the Bethe-Salpeter equation for an X-ray absorption spectrum (on r2SCAN's bands) run on Be(NH2)2 (#122) finished: cross-section at the first peak of the Be K edge by the Bethe-Salpeter equation = 7.300 Mb
the Bethe-Salpeter equation for an X-ray absorption spectrum (on r2SCAN's bands) run on BeCH4Cl2 (#40) finished: cross-section at the first peak of the Be K edge by the Bethe-Salpeter equation = 27.1 Mb
the Bethe-Salpeter equation for an X-ray absorption spectrum (on r2SCAN's bands) run on BeCH4Br2 (Aem2) finished: cross-section at the first peak of the Be K edge by the Bethe-Salpeter equation = 29.6 Mb